DFT results

Crystal & Space group & Theory & Remark & ΔH$_{mix}$ relative to Cd$_{5}$S$_{4}$Se (Imm2) and Zn$_{5}$S$_{4}$Se (Imm2) [meV atom⁻¹] \\
\hline
Zn4CdS4Se & Cm & DFT (LDA) & doubtful: it includes the strain energy of another functional's geometry & 7.781 \\